First-principles data

Task: estimate the r²SCAN+U+rVV10 result for CaAg2MnBr6 (R-3).
Answer: m$_{e}$* 0.32 m₀

Q: What does r2SCAN give for Ni$_{2}$PtSi (P4/mmm, no. 123)?
A: The n(Ni 3d) per atom summed over filled states is 8.9, the Ni 3d-band center vs. E$_{F}$ (occupied states) is -1.95 eV, the n(Pt 5d) per atom summed over filled states is 9.0, the Pt 5d-band center vs. E$_{F}$ (occupied states) is -4.59 eV, the n(Si 3p) per atom summed over filled states is 2.9 and the Si 3p-band center vs. E$_{F}$ (occupied states) is -5.44 eV.

Q: What does r2SCAN give for In$_{2}$GaAlS$_{6}$ (C2/c, no. 15)?
A: The n(In 5s) per atom summed over filled states is 0.9, the occupied In 5s band center relative to the valence band maximum is -5.74 eV, the n(In 5p) per atom summed over filled states is 1.5, the n(Ga 4s) per atom summed over filled states is 0.9, the occupied Ga 4s band center relative to the valence band maximum is -7.36 eV and the n(Ga 4p) per atom summed over filled states is 1.6.

Task: estimate the r2SCAN result for Y$_{2}$MnNi$_{3}$Ga$_{4}$ (P$\bar{4}$m2, no. 115).
Answer: d ln μ/d ln V of the magnetic moment μ 0.63 and K 109 GPa